Task: estimate the hybrid DFT (HSE06) result for perovskite CsCaH3 (space group Pm-3m).
Answer: Poisson's ratio (Hill average) 0.177, longitudinal speed of sound in a polycrystal 4.151 km/s, transverse speed of sound in a polycrystal 2.600 km/s and elastic Debye temperature 316.0 K

Task: estimate the DFT-LDA result for AlCuRu (space group No. 216).
Answer: Poisson's ratio (Hill average) 0.453

Task: estimate the BLYP result for InMgNiPd (space group No. 216).
Answer: Poisson's ratio (Hill average) 0.376

Task: estimate the DFT (r2SCAN) result for CaCu3Ge4O12 (space group No. 204).
Answer: Poisson's ratio (Hill average) 0.252, longitudinal speed of sound in a polycrystal 8.174 km/s, transverse speed of sound in a polycrystal 4.710 km/s and elastic Debye temperature 737.6 K

Task: estimate the DFT (PBEsol) result for Fe3Ir6Ni5 (space group No. 38).
Answer: Poisson's ratio (Hill average) 0.274, longitudinal speed of sound in a polycrystal 5.375 km/s, transverse speed of sound in a polycrystal 2.998 km/s and elastic Debye temperature 431.3 K

Task: estimate the DFT (PBEsol) result for Al5CrV3 (space group No. 44).
Answer: Poisson's ratio (Hill average) 0.365, longitudinal speed of sound in a polycrystal 6.382 km/s, transverse speed of sound in a polycrystal 2.941 km/s and elastic Debye temperature 410.2 K

Task: estimate the DFT (PBEsol) result for CoMn2S4 (space group No. 12) (remark: not the ground state).
Answer: Poisson's ratio (Hill average) 0.212, longitudinal speed of sound in a polycrystal 6.515 km/s, transverse speed of sound in a polycrystal 3.936 km/s and elastic Debye temperature 551.1 K

Task: estimate the SevenNet-l3i5 (machine-learned potential) result for As12Ru4Y (space group No. 204).
Answer: Poisson's ratio (Hill average) 0.386, longitudinal speed of sound in a polycrystal 4.537 km/s, transverse speed of sound in a polycrystal 1.955 km/s and elastic Debye temperature 247.9 K